Computed values

Calculations on tetragonal TaNbPd (P4/nmm, No. 129) with DFT-PBEsol yield a D(E) averaged from about 0.2 eV below to about 0.2 eV above EF of 0.766 states/eV per atom.